Compound, Space group, System, Functional, Electron work function [eV]
tetragonal CoPtNi3Al3, P4mm, "(110) surface, film 10.0 angstroms in thickness", BEEF-vdW, 5.06